cubic Ta (Im-3m), substrate-free layer, 1.81 nm thick, parallel to the (111) plane, thickness of 19 atomic planes / PBEsol on rescaled r2SCAN geometries (remark: functionals differ widely on its moments) / g(EF), electronic density of states per atom at the Fermi level 1.42 states/(eV atom)
tetragonal Al3Hf (I4/mmm), chemical (antisite) disorder, DO22 structure, LRO = 0.00, vs. 1 when fully ordered and 0 for random site occupancy / LDA on PBEsol geometries (remark: a cell changed shape, which a film might not allow) / g(EF), electronic density of states per atom at the Fermi level 0.50 states/(eV atom) / energy per atom relative to the perfect crystal 0.232 eV atom⁻¹
cubic CoSi (P2_13), random distribution of interstitial hydrogen, concentration of 3.1 per 100 host sites / r2SCAN on PBEsol geometries / g(EF), electronic density of states per atom at the Fermi level 0.15 states/(eV atom)
trigonal Ni2Al3 (P-3m1), Ni lattice sites left vacant at random, defect-to-lattice-site ratio 6.0:100, corresponding to 15% of the nickel positions / LDA on PBEsol geometries / g(EF), electronic density of states per atom at the Fermi level 0.30 states/(eV atom)
CoAl (Pm-3m), free-standing 0.84 nm diameter [111] nanowire, 24 atoms per repeat, as Al12Co12 / DFT-PBEsol / g(EF), electronic density of states per atom at the Fermi level 1.10 states/(eV atom)
cubic RuAl (Pm-3m), chemical (antisite) disorder, long-range order parameter S = 0.91, with 1 fully ordered and 0 fully disordered / DFT-PBEsol (remark: run without spin, though such a defect may be magnetic) / g(EF), electronic density of states per atom at the Fermi level 0.80 states/(eV atom) / energy per atom relative to the perfect crystal 0.051 eV atom⁻¹
orthorhombic TiSi (Pnma), substrate-free layer, 0.18 nm thick, parallel to the (010) plane, number of atomic layers N = 1 / PBEsol on rescaled r2SCAN geometries (remark: partly reconstructed from the ideal cut; functionals differ widely on its moments) / Fermi-level density of states D(EF) after broadening (EF lying in the energy gap) 0.0401 states/(eV atom)
NiSi2 (Fm-3m), free-standing 2.87 nm thick (100) film, 21 atomic layers, both faces Si-terminated / RPBE on rescaled r2SCAN geometries / g(EF), electronic density of states per atom at the Fermi level 0.281 states/(eV atom)